First-principles data

Task: estimate the HSE06 hybrid DFT result for interstitial H in non-crystalline In-Mg oxide of metal ratio In:Mg = 5:1 (145-atom supercell, sample 3) (remark: a learned potential made the glass; the activation energy is too high, to judge by measurements on In-Ga-Zn oxides).
Answer: minimax barrier for long-range diffusion starting at the lowest-energy site, charge state +1 1.39 eV